First-principles data

wurtzite AlN (P63mc), As at the N position, neutral, 1e20 defects/cm³, averaged over directions
functional: PBEsol (partly with r2SCAN force constants) + T-matrix and Boltzmann transport
remark: the same calculation in r2SCAN missed its lab check
lattice contribution to thermal conductivity at 300 K including boundary scattering with L_b = 20 nm: 26.6 W/(m·K)
lattice contribution to thermal conductivity at 300 K including boundary scattering with L_b = 100 nm: 51.9 W/(m·K)
lattice contribution to thermal conductivity at 300 K including boundary scattering with L_b = 1000 nm: 79.4 W/(m·K)

β-Si3N4 (P63/m), B on Si's site, charge -1, no free-carrier scattering, 1e20 defects/cm³, averaged over directions
functional: PBEsol (partly with r2SCAN force constants) + T-matrix and Boltzmann transport
remark: the same calculation in r2SCAN missed its lab check on dopants that give free carriers; the defect's scattering is probably a little low; this method makes the pure crystal's conductivity far too high
LTC at 300 K with the defect modelled solely by changes in interatomic force constants: 143 W/(m·K)

zinc blende SiC, Mn at the C position, charge +1, 2 unpaired electrons, Mn relaxed off the site, like an interstitial beside a vacancy, no free-carrier scattering, 1e20 defects/cm³
functional: r2SCAN + T-matrix and Boltzmann transport
remark: this method missed its lab check on dopants that give free carriers; the defect's scattering is probably a little low; leaves out scattering by the defect's spin or reorientation; may not be converged in the phonon mesh
LTC at 300 K with the defect modelled solely by changes in interatomic force constants: 245 W/(m·K)

wurtzite GaN (P63mc), P at the Ga position, charge +2, no free-carrier scattering, 1e20 defects/cm³, averaged over directions
functional: r2SCAN + T-matrix and Boltzmann transport
remark: this method missed its lab check on dopants that give free carriers
lattice thermal conductivity at 300 K with defect scattering from the mass difference only: 180 W/(m·K)

cubic InAs (F-43m), Ti at the In position, charge +1, no free-carrier scattering, 1e20 defects/cm³
functional: r2SCAN + T-matrix and Boltzmann transport
remark: this method missed its lab check on dopants that give free carriers; the defect's scattering is probably a little low; the host's gap nearly or wholly closes in this functional
lattice contribution to thermal conductivity at 300 K including boundary scattering with L_b = 20 nm: 2.81 W/(m·K)
lattice contribution to thermal conductivity at 300 K including boundary scattering with L_b = 100 nm: 5.67 W/(m·K)
lattice contribution to thermal conductivity at 300 K including boundary scattering with L_b = 1000 nm: 10.6 W/(m·K)

rock salt MgO, Ti at the Mg position, charge +2, no free-carrier scattering
functional: PBEsol (partly with r2SCAN force constants) + T-matrix and Boltzmann transport
remark: the same calculation in r2SCAN missed its lab check on dopants that give free carriers; the defect's scattering is probably a little low
κ_L at 300 K with 1 × 10¹⁷ defects/cm³: 54.2 W/(m·K)
lattice thermal conductivity κ_L (300 K, 1e18 defects/cm³): 54.1 W/(m·K)
k_L (300 K, defect conc. 1e19 cm⁻³): 52.7 W/(m·K)
lattice thermal conductivity at 300 K for a defect concentration of 1 × 10²⁰ cm⁻³: 43.4 W/(m·K)
lattice part of the thermal conductivity at 300 K with 1 × 10²¹ defects per cm³: 24.9 W/(m·K)

diamond-cubic Ge (Fd-3m), interstitial Na, charge +1, no free-carrier scattering, 1e20 defects/cm³
functional: PBEsol (partly with r2SCAN force constants) + T-matrix and Boltzmann transport
remark: the same calculation in r2SCAN missed its lab check on dopants that give free carriers; the host's gap nearly or wholly closes in this functional
lattice thermal conductivity κ_L at 300 K with the defect modeled as a massless force-constant perturbation: 40.5 W/(m·K)

Si-I, substitutional Zn, charge -2, no free-carrier scattering
functional: PBEsol (partly with r2SCAN force constants) + T-matrix and Boltzmann transport
remark: the same calculation in r2SCAN missed its lab check on dopants that give free carriers
κ_L at 300 K with 1 × 10¹⁷ defects/cm³: 131 W/(m·K)
lattice thermal conductivity κ_L (300 K, 1e18 defects/cm³): 128 W/(m·K)
k_L (300 K, defect conc. 1e19 cm⁻³): 114 W/(m·K)
lattice thermal conductivity at 300 K for a defect concentration of 1 × 10²⁰ cm⁻³: 74.9 W/(m·K)
lattice part of the thermal conductivity at 300 K with 1 × 10²¹ defects per cm³: 32.7 W/(m·K)